Simulation summary

Task: estimate the RPBE result for a (110) slab of hafnium antimonide Hf3Sb in I-4.
Answer: DFT-RPBE adsorption energy E_ads of H -0.99 eV, DFT-RPBE OH adsorption energy -2.04 eV and relative adsorption energy Ead(H) − Ead(OH) at the RPBE level 1.05 eV

Q: What does r2SCAN+rVV10 give for Sr14Sn3As12 in R3?
A: The crystallographic density Dx is 4.85 g/cm^3, the formation energy ΔEcp relative to the most competing phases is -23 meV atom⁻¹ and the atomisation energy per atom is 3.80 eV atom⁻¹.